We ran r²SCAN+rVV10//rev-vdW-DF2 on CH<sub>3</sub>CH<sub>2</sub>C(O)CHCHCHCH* dissociation to CH<sub>3</sub>CH<sub>2</sub>C(O)CHCHCCH* + H* at the (110) surface of molybdenum (remark: not checked against measurements) and found that its ΔE of reaction with adsorbates at infinite separation is -0.69 eV.

We ran HSE06-D3(BJ)//r²SCAN+rVV10 on the reaction SiMe2(NMe2)2 → SiMe2(NMe2)* + NMe2* (SiMe2(NMe2)2 = bis(dimethylamino)dimethylsilane) on amorphous TiO<sub>2</sub> with 4.1×10¹⁴ OH/cm² (in-plane cell area 1.46 nm²) (remark: not checked against measurements; one patch of a glass that a learned potential made) and found that its reaction energy from the separated reactants to the adsorbed products, with the surface annealed is -1.61 eV.

When the reaction Ru(tmm)(CO)3 → Ru(tmm)(CO)2* + CO (Ru(tmm)(CO)3 = tricarbonyl(trimethylenemethane)ruthenium) at a full inhibitor layer of trimethoxy(propyl)silane (bound by Si(nPr)(OMe)3 + H* → SiC5H13O2* + CH4O; 2.8 per nm²), less one molecule per cell, on amorphous SiO2 with 4.1 OH per nm² (1.45 nm² cell) is calculated with rev-vdW-DF2//r²SCAN+rVV10 (remark: not checked against measurements; one patch of a glass that a learned potential made; the separated products may be too high; the slab has a lower form), the reaction energy to the fully separated products, referenced to the separated reactants is 0.84 eV.

We ran RPBE//rev-vdW-DF2 on CH<sub>2</sub>CHCH(ads) → CHCHCH(ads) + H(ads) on Si-terminated NiSi<sub>2</sub>(111) (remark: not checked against measurements) and found that its ΔE of reaction with adsorbates at infinite separation is 0.43 eV.

We ran optB88-vdW//rev-vdW-DF2 on Ni–ring bond cleavage in Ni(cyclo[CCHCHCHCH])(CH<sub>2</sub>CHCH<sub>2</sub>)* on Ni(111) to give adsorbed Ni(CH<sub>2</sub>CHCH<sub>2</sub>) and adsorbed cyclo[CCHCHCHCH] (remark: this method puts whole depositions too far uphill) and found that its ΔE of reaction with adsorbates at infinite separation is 0.88 eV.

When the reaction O-H* + Ru(EtCp)(dmpd) → O-Ru(dmpd)* + EtCpH (Ru(EtCp)(dmpd) = (2,4-dimethylpentadienyl)(ethylcyclopentadienyl)ruthenium) on amorphous Al2O3 with 7.2 OH per nm² (1.11 nm² cell) is calculated with rev-vdW-DF2//r²SCAN+rVV10 (remark: not checked against measurements; one patch of a glass that a learned potential made; the slab has a lower form), the adsorbed-product state energy with respect to the isolated reactants is 0.34 eV, the reaction energy to the fully separated products, referenced to the separated reactants is 1.48 eV and the gaseous product desorption energy is 1.14 eV.

We ran HSE06-D3(BJ)//r²SCAN+rVV10 with a CCSD(T) cluster correction on the etch step (*Si)Si(OH)3 + H2O(g) → *SiH + Si(OH)4(g) (H2O breaking the last Si-Si back bond; once the site has reacted with 2 H2O) on Si0.5Ge0.5(100)-(2×1), with one H on each dimer atom (at the Si that starts bonded to O at 1.63, O at 1.64, O at 1.65 and Si at 2.36 Å, whose 2.36 Å bond breaks, 1.22 nm² cell) (remark: not checked against measurements; may include the relief of strain in an etched pit; one random arrangement of the alloy) and found that its E<sub>rxn</sub> (non-interacting products minus non-interacting reactants) is -1.14 eV, its ΔE<sub>rxn</sub> from isolated reactants to adsorbed products (before desorption) is -1.61 eV and its E<sub>des</sub> of the gaseous product is 0.46 eV.

We ran optB88-vdW//rev-vdW-DF2 on CH<sub>2</sub>NH<sub>2</sub>* → CH<sub>2</sub>* + NH<sub>2</sub>* on Al-terminated Al<sub>3</sub>Ta(110) (remark: not checked against measurements) and found that its ΔE of reaction with adsorbates at infinite separation is -0.74 eV.

We ran r²SCAN+rVV10//rev-vdW-DF2 on Al(CH<sub>3</sub>)<sub>3</sub>Cl* dissociation to Al(CH<sub>3</sub>)<sub>3</sub>* + Cl* at the (111) surface of rhodium (remark: this method puts whole depositions too far uphill; a pose with a barely broken bond is lower; the slab's lower magnetic state isn't used) and found that its ΔE of reaction with adsorbates at infinite separation is -1.56 eV.

We ran r²SCAN+rVV10 on the reaction O-H* + HfI4 → O-HfI3* + HI at a full inhibitor layer of ethanol (bound by EtOH + OH* → C2H5O* + H2O; 5.9 per nm²) on amorphous HfO<sub>2</sub> with 6.7×10¹⁴ OH/cm² (in-plane cell area 1.19 nm²) (remark: not checked against measurements; one patch of a glass that a learned potential made) and found that its adsorbed-product state energy with respect to the isolated reactants is 0.08 eV.

We ran RPBE//r²SCAN+rVV10 on the reaction MeSH → CH3S* + H* (by C-H scission; MeSH = methanethiol) on bare W(110) slab (in-plane cell area 1.13 nm²) (remark: not checked against measurements) and found that its adsorbed-product state energy with respect to the isolated reactants is -1.05 eV.

When the elementary step Mo(NH<sub>3</sub>)Br<sub>3</sub>* → Mo(NH<sub>2</sub>)Br<sub>3</sub>* + H* on β-Mo<sub>2</sub>N(001) (Mo/N termination) is calculated with optB88-vdW//rev-vdW-DF2 (remark: this method puts whole depositions too far uphill), the ΔE of reaction with adsorbates at infinite separation is -0.95 eV.

We ran rev-vdW-DF2 on AlH<sub>2</sub>(N(CH<sub>3</sub>)<sub>3</sub>)* → AlH<sub>2</sub>* + N(CH<sub>3</sub>)<sub>3</sub>* on Al/Co-terminated CoAl(110) (remark: this method puts whole depositions too far uphill) and found that its ΔE of reaction with adsorbates at infinite separation is 0.27 eV.

We ran optB88-vdW//rev-vdW-DF2 on the elementary step *Zn(C<sub>2</sub>H<sub>5</sub>) + *H → *Zn + *C<sub>2</sub>H<sub>6</sub> over Cu(111) (remark: this method puts whole depositions too far uphill) and found that its ΔE of reaction with adsorbates at infinite separation is -0.39 eV.

We ran r²SCAN+rVV10//rev-vdW-DF2 on cleavage of Ir(CH<sub>2</sub>CHCH<sub>2</sub>)<sub>2</sub>(CH<sub>2</sub>CHCH)* into Ir(CH<sub>2</sub>CHCH<sub>2</sub>)<sub>2</sub>* and CH<sub>2</sub>CHCH* on IrSi(011) terminated by Si (axis convention b < a < c) (remark: this method puts whole depositions too far uphill) and found that its ΔE of reaction with adsorbates at infinite separation is -0.76 eV.

When the reaction Ru(C2H5)Cl3* → Ru(C2H4)Cl3* + H* on Al-terminated RuAl(100) is calculated with optB88-vdW//rev-vdW-DF2 (remark: this method puts whole depositions too far uphill; the program warned about an electronic state), the ΔE of reaction with adsorbates at infinite separation is -0.10 eV.